Computed values

TaPtTe₃ (C2/m, no. 12)
functional: r2SCAN+rVV10
E_f: -0.39 eV atom⁻¹

Zr₆MnRu₃Ga₂O₂ (R3̄m, no. 166)
functional: PBEsol
E_f: -1.19 eV atom⁻¹